Calculated properties

reaction HBr* → Br* + H* on Si-terminated HfSi(210) (axes b < c < a) | r2SCAN+rVV10//rev-vdW-DF2 (remark: not checked against measurements) | reaction energy E_rxn, non-interacting separate adsorbates -1.53 eV
stepped 4H-SiC(000-1) surface with bilayer steps, H-terminated except at the reaction site, reaction SiH2Cl* + H* → SiH2* + HCl(g) (elimination from an adsorbed fragment; the group's Cl leaves with the other site's H, and its Si atom bonds to that site) at an atom of a step's edge and a top atom bonded to it (Si-SiH2Cl and C-H), 2.62 nm² surface cell | HSE06-D3(BJ)//r2SCAN+rVV10 (remark: not checked against measurements) | reaction energy with products at infinite separation 3.08 eV | E_rxn, adsorbed final state, no desorption 2.73 eV | energy needed to release the adsorbed product into the gas phase 0.35 eV
formation of ring-opened SiN(CH₂CH(CH₃)(O))(CH₃)₂* from cyclo[CH(CH₃)CH₂N(CH₃)₂SiO]* on Ni(111) | RPBE//rev-vdW-DF2 (remark: not checked against measurements) | reaction energy E_rxn, non-interacting separate adsorbates 1.50 eV
cleavage of one H atom from adsorbed CH₂N to form HCN* and H* on the Sc/Si termination of ScSi(010) (axes chosen so that c < a < b) | RPBE//rev-vdW-DF2 (remark: not checked against measurements) | reaction energy E_rxn, non-interacting separate adsorbates 0.17 eV
NH₂N(ads) → NH₂(ads) + N(ads) on the Rh(100) surface | rev-vdW-DF2 (remark: not checked against measurements) | reaction energy E_rxn, non-interacting separate adsorbates -1.43 eV
In₂O₃ (amorphous), reaction In-O + NH3 → In-NH2 + H-O of one molecule with one In-O bond, for one 2.21 Å bond chosen for a low-energy transition state, attacked In bonded to 5 O, leaving O bonded to 4 In at 86°, 94° and 146° to that bond | r2SCAN+rVV10 (remark: this method missed its lab check on reaction energies; a learned potential made the glass; other bonds change too; the search is unsure in glasses with a metal; counted from a lower form of the glass) | reaction energy relative to the gas-phase molecule and the pristine glass (negative = exothermic) 0.55 eV
formation of Me-amd* and O* from CH₃NC(CH₃)(O)NCH₃* on the (0001) surface of cobalt, Me-amd: N,N'-dimethylacetamidinate | RPBE//rev-vdW-DF2 (remark: not checked against measurements) | reaction energy E_rxn, non-interacting separate adsorbates -1.47 eV
N-N bond scission in adsorbed N₂ to give 2 N* on Ir(100) | r2SCAN+rVV10//rev-vdW-DF2 (remark: not checked against measurements) | reaction energy E_rxn, non-interacting separate adsorbates 0.26 eV
the reaction N2H4* → NH2NH* + H* on Mo(110) precovered with 3.6 PF3 per nm², 1.12 nm² cell | optB88-vdW//rev-vdW-DF2 (remark: not checked against measurements) | reaction energy E_rxn, non-interacting separate adsorbates -0.97 eV
surface step HCOOH* → HCO* + OH* on Ru (0001) precovered by 1.3 (Cp) per nm², surface cell area 1.59 nm² | RPBE//rev-vdW-DF2 (remark: not checked against measurements; an adsorbed state may be short-lived) | reaction energy E_rxn, non-interacting separate adsorbates -0.22 eV
Si₀.₅Ge₀.₅(100)-2×1 capped with one Cl per dimer atom, etch step (*Ge)2SiCl2 + Cl(g) → (*Ge)SiCl3 + *Ge• (Cl• breaking the Si-Ge back bond, from the Si side; once the site has reacted with 1 Cl2), one Si at the site coordinated before the step to Cl at 2.03 and 2.09 Å and Ge at 2.37 and 2.43 Å, 1.22 nm² simulation cell | r2SCAN+rVV10 (remark: not checked against measurements; includes the strain of a crowded layer; one random arrangement of the alloy; the path was followed in a higher electronic state; without the halogen atom's spin-orbit coupling) | reaction energy ΔEr from the isolated reactants to the product -2.75 eV
CH₃CH₂CH₂CH₂* → CH₃CH₂CH₂CH* + H* on Co/Si-terminated CoSi₂(110) | optB88-vdW//rev-vdW-DF2 (remark: not checked against measurements) | reaction energy E_rxn, non-interacting separate adsorbates 0.06 eV
the reaction SiH3Cl* → SiH3* + Cl* on Si-terminated C54-TiSi2(111) precovered with 1.7 C6H6 per nm², 1.82 nm² cell | r2SCAN+rVV10//rev-vdW-DF2 (remark: not checked against measurements; a pose with a barely broken bond is lower; an adsorbed state may be short-lived) | reaction energy E_rxn, non-interacting separate adsorbates -0.22 eV
MgF2(110), ligand transfer F* + AlCl(CH3)2 → Cl* + AlF(CH3)2, which hands Cl to a top Mg atom (originally bonded to 5 F), 1.58 nm² cell | ωB97M-V//r2SCAN+rVV10 (remark: not checked against measurements; the ligand ends on another atom) | reaction energy from the most strongly bound state found to the separated products 2.20 eV
amorphous SiO2 with 4.1 OH per nm², reaction O-H* + O-VO(OiPr)2* → (O)2VO(OiPr)* + iPrOH (later ligand exchange; following O-H* + VO(OiPr)3 → O-VO(OiPr)2* + iPrOH; the grafted V is bonded to one O of the surface), 1.45 nm² cell | rev-vdW-DF2//r2SCAN+rVV10 (remark: not checked against measurements; one patch of a glass that a learned potential made) | reaction energy with products at infinite separation 1.16 eV | E_rxn, adsorbed final state, no desorption 0.56 eV | energy needed to release the adsorbed product into the gas phase 0.60 eV
Y₂O₃ (amorphous), reaction Y-O + HCl → Y-Cl + H-O of one molecule with one Y-O bond, min. found across such bonds | PBE0-D3(BJ) on r2SCAN+rVV10 geometries (remark: the same calculation in r2SCAN+rVV10 missed its lab check on reaction energies; a learned potential made the glass; the search is unsure in glasses with a metal; the attacked bond doesn't fully break; includes a lasting rearrangement of the glass; includes a settling of the glass itself) | reaction energy relative to the gas-phase molecule and the pristine glass (negative = exothermic) -2.43 eV
bond scission in adsorbed C₂H₄ to give 2 CH₂* on the Al/Ru-terminated surface of RuAl(110) | rev-vdW-DF2 (remark: not checked against measurements) | reaction energy E_rxn, non-interacting separate adsorbates 0.30 eV
dissociation of adsorbed SiH₂I₂ into SiHI₂* and H* on the Co/Si-terminated (100) surface of CoSi at a Cp precoverage of 1.9 nm⁻², surface cell area 1.56 nm² | r2SCAN+rVV10//rev-vdW-DF2 (remark: not checked against measurements; it may split as it lands; the slab's lower magnetic state isn't used) | reaction energy E_rxn, non-interacting separate adsorbates -0.13 eV
Pt(111) clean surface, reaction SiH4 → SiH3* + H* (dissociative adsorption), 1.07 nm² surface cell | r2SCAN+rVV10 (remark: not checked against measurements; its electronic state is in doubt; other bonds change too) | overall reaction energy, from the separated reactants to the product -3.01 eV
Hf(NH)I₄(a) → HfI₄(a) + NH(a), HfN(100), Hf/N termination | optB88-vdW//rev-vdW-DF2 (remark: this method puts whole depositions too far uphill) | reaction energy E_rxn, non-interacting separate adsorbates 0.77 eV
SiH₂I₂* → SiHI₂* + H* step on Si-terminated Mo₃Si(110) at a CO precoverage of 3.0 nm⁻², surface cell area 1.35 nm² | optB88-vdW//rev-vdW-DF2 (remark: not checked against measurements; it may split as it lands) | reaction energy E_rxn, non-interacting separate adsorbates -0.34 eV
H loss from SiH₂Cl₂* to give SiHCl₂* and H* on the Si-terminated (10-12) facet of TaSi₂ already carrying 6.5 I adatoms per nm², surface cell area 1.53 nm² | RPBE//rev-vdW-DF2 (remark: not checked against measurements; the surface itself rearranges; an adsorbed state may be short-lived; it may split as it lands; the layer rearranges into a higher form than its reference, and a lower one may exist; the search may have missed a lower arrangement of the layer) | reaction energy E_rxn, non-interacting separate adsorbates 1.62 eV
a-Si₃N₄ surface model with 4.3 NH₂ sites and 4.3 NH sites per nm², etch step (*N)2(*NH)SiF + HCl(g) → (*N)(*NH)SiClF + *NH (HCl breaking the Si-N back bond (to *N)), 1.16 nm² slab cell, reaction at the Si with starting bonds of 1.61 Å to F and 1.70, 1.78 and 1.82 Å to N, of which the 1.78 Å one is cleaved | r2SCAN+rVV10 (remark: not checked against measurements; one patch of a glass that a learned potential made; one site of one small amorphous model; the surface is metastable, as it has a lower form) | relative energy of the product at the best site found (separated reactants as zero) -1.56 eV
hydroxylated α-Al2O3(0001), with 15.3 bridging OH per nm², reaction O-AlMe(OiPr)* + O3 → O-AlMe(OCMe2-OOOH)* (oxidant's insertion; following O-H* + AlMe2(OiPr) → O-AlMe(OiPr)* + CH4; the grafted Al is bonded to one O and one OH of the surface), 1.37 nm² cell | HSE06-D3(BJ)//r2SCAN+rVV10 (remark: not checked against measurements) | overall reaction energy, from the separated reactants to the product -2.47 eV | energy change from the separated reactants to the product, at the best site located -2.67 eV
AlH(CH₃)₂(ad) → Al(CH₃)₂(ad) + H(ad) on Al/Rh-terminated RhAl(110) precovered with CH₂CHCH₂ at 3.0 × 10¹⁴ cm⁻², surface cell area 1.01 nm² | r2SCAN+rVV10//rev-vdW-DF2 (remark: this method puts whole depositions too far uphill) | reaction energy E_rxn, non-interacting separate adsorbates -0.18 eV
Si₃H₈* → SiH₃SiHSiH₃* + H* step on Ni-terminated δ-Ni₂Si(100), indexed with b < a < c, at an Cl precoverage of 5.7 nm⁻², surface cell area 1.05 nm² | rev-vdW-DF2 (remark: not checked against measurements; an adsorbed state may be short-lived; it may split as it lands) | reaction energy E_rxn, non-interacting separate adsorbates -0.45 eV
hexagonal La₂O₃(0001) with no adsorbed species, ligand transfer O* + SOCl2 → O-SOCl* + Cl*, which hands Cl to a top La atom (originally bonded to 6 O), 1.20 nm² surface cell | ωB97M-V//r2SCAN+rVV10 (remark: not checked against measurements; the ligand ends on another atom) | product energy relative to the isolated reactants, at the most favourable site found -3.12 eV
the reaction Al(CH3CH(CH2)CH3)2(Me-amd)* → Al(CH3CH(CH2)CH3)(Me-amd)* + CH3CH(CH2)CH3* on Al-terminated NiAl(100), Me-amd: N,N'-dimethylacetamidinate | RPBE//rev-vdW-DF2 (remark: this method puts whole depositions too far uphill) | reaction energy E_rxn, non-interacting separate adsorbates -1.10 eV
otherwise clean (110)-oriented GaAs surface, reaction CH3* + H* → CH4(g) (recombinative desorption) at two bonded surface atoms (Ga-CH3 and P-H), 1.35 nm² surface cell | HSE06-D3(BJ)//r2SCAN+rVV10 (remark: not checked against measurements) | reaction energy with products at infinite separation 0.25 eV | E_rxn, adsorbed final state, no desorption 0.02 eV | energy needed to release the adsorbed product into the gas phase 0.23 eV
ZnF₂(110) carrying one additional ZnF₂ formula unit, ligand transfer F* + SiHCl(CH3)2 → Cl* + SiHF(CH3)2, which hands Cl to the added Zn atom (originally bonded to 5 F), 1.65 nm² surface cell | HSE06-D3(BJ)//r2SCAN+rVV10 (remark: not checked against measurements; the product has a lower form) | reaction energy from the separated reactants to the separated products -0.55 eV | energy of the desorbed gaseous product relative to its adsorbed state 0.99 eV
surface decomposition of SiHF* to SiF* + H* on the Si termination of Mo₅Si₃(110) | rev-vdW-DF2 (remark: not checked against measurements) | reaction energy E_rxn, non-interacting separate adsorbates -0.20 eV
(100) silicon with a 2×1 dimer reconstruction and every dimer atom singly H-terminated, etch step (*Si)SiBr3 + Br2(g) → *SiBr + SiBr4(g) (Br2 breaking the last Si-Si back bond; once the site has reacted with 2 HBr), 1.18 nm² surface cell | r2SCAN+rVV10 (remark: not checked against measurements; may include the relief of strain in an etched pit) | reaction energy from separated reactants to separated products -2.50 eV